{"formula": "Si2AsP", "case": "two-dimensional (2D) nanosheet, +1% biaxial strain in its plane", "xc": "GGA-PBEsol", "electron affinity (EA) [eV]": 4.0}
{"formula": "TiS2 (titanium(IV) sulfide)", "case": "two-dimensional (2D) nanosheet, on the lattice of TiSe2", "xc": "HSE", "electron affinity (EA) [eV]": 5.4}
{"formula": "Hf2Sn2TeS3Se4", "case": "two-dimensional (2D) nanosheet", "xc": "GGA-PBEsol", "electron affinity (EA) [eV]": 5.8}
{"formula": "Cd2AsI", "case": "sheet", "xc": "HSE06@PBE", "remark": "doubtful", "electron affinity (EA) [eV]": 3.7}
{"formula": "BiSb3Se2Te4", "case": "two-dimensional (2D) nanosheet", "xc": "PBE+D3(BJ)", "electron affinity (EA) [eV]": 4.4}
{"formula": "ZrTe2O8", "case": "two-dimensional (2D) nanosheet", "xc": "GGA-PBEsol", "electron affinity (EA) [eV]": 6.3}
{"formula": "BiSb3Te6", "case": "two-dimensional (2D) nanosheet, +1% biaxial strain in its plane", "xc": "GGA-PBEsol", "electron affinity (EA) [eV]": 4.5}
{"formula": "PbSn3O4", "case": "two-dimensional (2D) nanosheet, +2.4% uniaxial strain along a shortest lattice vector, other dimensions held", "xc": "GGA-PBEsol", "remark": "doubtful", "electron affinity (EA) [eV]": 2.1}
{"formula": "GeBiSbTe4", "case": "two-dimensional (2D) nanosheet, +2% uniaxial strain in its plane, at right angles to a shortest lattice vector", "xc": "LDA", "electron affinity (EA) [eV]": 4.5}
{"formula": "WMoSTe3", "case": "two-dimensional (2D) nanosheet", "xc": "GGA-PBEsol", "remark": "doubtful", "electron affinity (EA) [eV]": 3.5}
{"formula": "PbCl2 (lead(II) chloride)", "case": "two-dimensional (2D) nanosheet", "xc": "GGA-PBE", "electron affinity (EA) [eV]": 4.3}
{"formula": "Sb2SeTe2", "case": "two-dimensional (2D) nanosheet, +1.5% uniaxial strain along a shortest lattice vector", "xc": "r2SCAN+D3(BJ)", "remark": "doubtful", "electron affinity (EA) [eV]": 4.2}
{"formula": "PbSeO3 (lead selenite)", "case": "two-dimensional (2D) nanosheet, -1.5% biaxial strain in its plane", "xc": "PBE0@PBE", "electron affinity (EA) [eV]": 1.5}
{"formula": "Mo2SeTe3", "case": "two-dimensional (2D) nanosheet, +0.5% uniaxial strain along a shortest lattice vector", "xc": "HSE", "remark": "doubtful", "electron affinity (EA) [eV]": 3.9}
{"formula": "CdCl2", "case": "sheet, +0.8% biaxial strain in its plane", "xc": "HSE", "electron affinity (EA) [eV]": 3.6}
{"formula": "GeSb2STe3", "case": "two-dimensional (2D) nanosheet, -1.5% uniaxial strain in its plane, at right angles to a shortest lattice vector", "xc": "HSE03", "remark": "doubtful", "electron affinity (EA) [eV]": 4.6}
{"formula": "InS (indium monosulfide)", "case": "two-dimensional (2D) nanosheet, on the lattice of InSe", "xc": "HSE06@PBE", "electron affinity (EA) [eV]": 4.7}
{"formula": "W3S4Se2", "case": "two-dimensional (2D) nanosheet, +1.2% biaxial strain in its plane", "xc": "r²SCAN", "remark": "doubtful", "electron affinity (EA) [eV]": 3.8}
{"formula": "InSbSeTe2", "case": "two-dimensional (2D) nanosheet", "xc": "HSEsol", "remark": "doubtful", "electron affinity (EA) [eV]": 5.1}
{"formula": "CdTeMoO6", "case": "two-dimensional (2D) nanosheet", "xc": "r2SCAN+rVV10", "electron affinity (EA) [eV]": 4.7}
{"formula": "In2SeS", "case": "sheet, +4.8% uniaxial strain along a shortest lattice vector, other dimensions held", "xc": "GGA-PBE", "remark": "doubtful", "electron affinity (EA) [eV]": 4.9}
{"formula": "Sb2Te3", "case": "sheet", "xc": "r²SCAN", "electron affinity (EA) [eV]": 4.3}
{"formula": "WMoS4", "case": "sheet", "xc": "AM05", "electron affinity (EA) [eV]": 3.9}
{"formula": "WMoS3Se", "case": "sheet", "xc": "WC", "remark": "doubtful", "electron affinity (EA) [eV]": 4.1}